Computed values

With r²SCAN, we obtain for Na4Li2ZrTi3Te9 (P3m1) (remark: the magnetic order is undecided) a net magnetization of 0.19 μB/atom.